amorphous In-Ga-Zn oxide (In:Ga:Zn = 1:2:1), O atom (neighbours Ga at 1.86 Å (which has 4 O), Ga at 1.91 Å (4 O), In at 2.14 Å (5 O)), defect-free, quenched sample 4, 1 eV broadening, energy scale calibrated to ZnO's measured peak
functional: r2SCAN with a full core hole
remark: not checked against measurements; a learned potential made the glass
O K-edge σ_abs at peak 1 of 4: 1.17 Mb
oxygen K-edge photoabsorption cross section at peak 2 of 4: 0.94 Mb
O K-edge absorption cross section at the 3rd of 4 peaks: 0.81 Mb
O K-edge NEXAFS peak height (absolute cross section, 4th of 4 peaks): 0.43 Mb

Ru(acac)(CO) on Ru(10-15), acac: acetylacetonate
functional: rev-vdW-DF2
d_Ru–C of the adsorbed species: 1.99 Å